Simulation summary

ScAl₂N₃ (Cmc2₁, #36) / DD-RSH-CAM / calculated E_g: 5.0 eV